Computed values

Q: What does HSE06 on a learned potential's paths give for Y migration by the vacancy mechanism in scheelite-type YVO4 [I41/a] (charge: 3, path: the easiest)?
A: The migration barrier Em is 2.69 eV.

Task: estimate the r2SCAN on a learned potential's paths result for Sr vacancy (v_Sr) diffusion in RuSr₂O₅ [Pnma] (ion charge: 2, path: the easiest).
Answer: migration barrier Em 1.24 eV

Q: What does r2SCAN give for vacancy-mediated In diffusion on the Ca sublattice in fluorite-type CaF₂ (q=-1) (remark: this method missed its lab check)?
A: The energy barrier for migration in three dimensions is 2.41 eV.

Task: estimate the RPA+ on r2SCAN's orbitals result for Zr interstitial migration in 3C-SiC (q=+2) (remark: If the spin changes on the way, to 2 unpaired electrons, the barrier in r2SCAN could be as low as 1.84 eV; r2SCAN's gap at that k-point is only 0.17 eV in one structure, and the RPA is unsure at small gaps; r2SCAN's own value at that k-point differs by 0.54 eV from that with the cell's usual sampling, so the defect's levels disperse or its state differs; this method missed its lab check).
Answer: energy barrier for migration in three dimensions 1.89 eV